Simulation summary

Calculations on the interface between Ba(110) and Ta-ended Ta2N(0001) with r2SCAN+rVV10 yield a work of separation of 2.08 J/m², a work of adhesion (at most twice the metal's surface energy) of 0.80 J/m², a contact angle of 0 degrees and a spacing of 2.89 Å.

Calculations on the interface between Cu3Au(111) and ZnTiO3(10−14) with r2SCAN+rVV10 (remark: this method failed a lab check: a work of adhesion's change between two substrates) yield a work of separation of 0.96 J/m², a work of adhesion (at most twice the metal's surface energy) of 0.96 J/m² and a contact angle of 114 degrees.

With r2SCAN+rVV10, we obtain for an orthorhombic Ba2In2O5(100)/tetragonal Sr3Ti2O7(001) junction a work of separation of 1.25 J/m², a shortest distance across of 2.08 Å and an interface dipole of 1.80 eV.

Calculations on a hexagonal BeO(10-10)/rhombohedral RbSmS2(10-14) junction with r2SCAN+rVV10 yield a work of separation of 1.01 J/m², a shortest distance across of 2.28 Å and an interface dipole of 0.90 eV.

Calculations on Mg(0001) on SiC(10−10) (4H structure) with r2SCAN+rVV10 (remark: this method failed its lab check) yield a work of separation of 2.45 J/m², a work of adhesion (at most twice the metal's surface energy) of 1.33 J/m² and a contact angle of 0 degrees.

With r2SCAN+rVV10, we obtain for a cubic NbC(100)/trigonal AgScSe2(10-10) junction (remark: this method failed a lab check: work of separation) a work of separation of 0.88 J/m².

With r2SCAN+rVV10, we obtain for a cubic RuAl(110)/α-W(110) junction a work of separation of 5.39 J/m², a shortest distance across of 2.44 Å and a contact potential of -0.17 eV.

With r2SCAN+rVV10, we obtain for a cubic GaN(110)/trigonal Hf2N2S(0001) junction a work of separation of 1.96 J/m², a shortest distance across of 1.96 Å and an interface dipole of -0.35 eV.

Calculations on a bct In(110)/monoclinic Y2Si2O7(110) junction with r2SCAN+rVV10 (remark: this method failed a lab check: work of separation) yield a work of separation of 0.53 J/m².

With r2SCAN+rVV10, we obtain for Fm-3m Ar(110) on R-3 ZnSnF6(01-12) a work of separation of 0.08 J/m², a shortest distance across of 3.17 Å and an interface dipole of -0.14 eV.

Calculations on Im-3m V(110) on P-4m2 AlInAs2(100) [zincblende (110)] with r2SCAN+rVV10 (remark: this method failed a lab check: work of separation) yield a work of separation of 2.96 J/m².

With r2SCAN+rVV10, we obtain for a tetragonal SnO(001)/tetragonal BaSrTi2O6(110) [perovskite (100)] junction a work of separation of 0.59 J/m², a shortest distance across of 3.01 Å and an interface dipole of -1.06 eV.

Calculations on a fcc Co(110)/cubic HfO2(110) junction with r2SCAN+rVV10 (remark: this method failed a lab check: work of separation) yield a work of separation of 2.40 J/m².

Calculations on a rhombohedral SrZrN2(10-14)/orthorhombic BaCu2S2(001) junction with r2SCAN+rVV10 yield a work of separation of 1.72 J/m² and a shortest distance across of 1.89 Å.

With r2SCAN+rVV10, we obtain for the interface between CoAl(110) and Sc-ended ScB2(11−21) a work of separation of 2.36 J/m², a work of adhesion (at most twice the metal's surface energy) of 2.36 J/m², a contact angle of 97 degrees and a spacing of 1.85 Å.

With r2SCAN+rVV10, we obtain for an orthorhombic Cu2GeTe3(010)/tetragonal InGaSb2(001) [zincblende (100)] junction (remark: this method failed a lab check: work of separation) a work of separation of 0.57 J/m².

Calculations on the CoNiTe4 bilayer with r2SCAN+rVV10 (remark: this method failed a lab check: work of separation) yield a work of separation of 0.707 J/m².

With r2SCAN+rVV10, we obtain for an orthorhombic RuB2(100)/Chevrel-phase Mo3Te4(01-12) junction a work of separation of 1.04 J/m², a shortest distance across of 2.22 Å and a contact potential of -0.08 eV.

With r2SCAN+rVV10, we obtain for F-43m ScNiSb(100) on Amm2 BaTiO3(100) a work of separation of 1.59 J/m², a shortest distance across of 1.80 Å and an interface dipole of -0.10 eV.

With r2SCAN+rVV10, we obtain for P4/mmm TiAlN2(001) [rock salt (100)] on I4mm Pb2ZrTiO6(110) [perovskite (100)] (remark: this method failed a lab check: work of separation) a work of separation of 3.41 J/m².

With r2SCAN+rVV10, we obtain for a tetragonal TiGa3(001)/orthorhombic Sr3Sn2O7(100) junction (remark: this method failed a lab check: work of separation) a work of separation of 0.95 J/m².

With r2SCAN+rVV10, we obtain for a cubic VH2(111)/orthorhombic Ni2Si(100) junction a work of separation of 2.67 J/m², a shortest distance across of 1.58 Å and a contact potential of -0.09 eV.

With r2SCAN+rVV10, we obtain for the interface between Na(110) and Zr-ended ZrB2(0001) a work of separation of 1.25 J/m², a work of adhesion (at most twice the metal's surface energy) of 0.53 J/m², a contact angle of 0 degrees and a spacing of 3.08 Å.

Calculations on an orthorhombic V3B4(001)/rhombohedral KBrO3(11-20) junction with r2SCAN+rVV10 (remark: this method failed a lab check: work of separation) yield a work of separation of 5.16 J/m².